r2SCAN predicts that an ordered alloy with Sn on 1 of 16 Ge sites in Ge in Fd-3m (neutral Ge15Sn cell of symmetry R3m, in tension along [111], other stresses relaxed) has a length of the most stretched Ge–Ge bond at 0% tensile strain of 2.490 Å, a length of the most stretched Ge–Ge bond at 1% tensile strain of 2.508 Å, a length of the most stretched Ge–Ge bond at 2.5% tensile strain of 2.535 Å, a length of the most stretched Ge–Ge bond at 5% tensile strain of 2.585 Å, a length of the most stretched Ge–Ge bond at 7.5% tensile strain of 2.640 Å and a length of the most stretched Ge–Ge bond at 10% tensile strain of 2.703 Å.